DFT results

LAK on r2SCAN geometries predicts that a Ga atom (bonded to 4 O; 3.92 Å from the defect) at an O vacancy (charge 0; the missing O was bonded to 2 In and 1 Ga; nearest metals Ga at 1.1 Å, In at 2.0 Å, In at 3.0 Å, Zn at 3.2 Å and In at 3.6 Å) in amorphous InGaZnO4 (cooled at 270 K/ps) (remark: such values missed their lab check; a learned potential made the glass; includes a lasting rearrangement of the glass; the sign means little, as η is near 1) has a quadrupole coupling C_Q of ⁷¹Ga of 17.7 MHz.